Pb3O4 (Pbam, #55), manganese atom occupying a lead lattice site (site 2 of 2), 1 out of 12
functional: r²SCANh
remark: doubtful: the moment doesn't fit the electron count, so bands are partly filled on this k-mesh
calculated max. energy gap near EF: 1.309 eV
calculated E_LUMO − E_HOMO: 0.000 eV
total magnetic moment per cell: 4 μB
maximum local spin moment: 3.649 μB
experimental value: undoped Pb3O4 (red lead, P42/mbc): band gap 2.25 eV

MgTaOs2 (P4/mmm)
functional: MS0
volume per atom: 15.2 Å³/atom

H2MnAsO5 (C2/c, #15), neutral lithium interstitial, 36 atoms/cell
functional: PBEsol+DMFT
remark: not the ground state
maximum dynamically screened moment of a d shell in the paramagnetic state: 4.755 μB
largest instantaneous d-shell magnetic moment: 4.779 μB

Ag2AlBO4 (I-4, #82), (100) slab, 7.2 Å thick
functional: LDA
calculated E_gap: 1.04 eV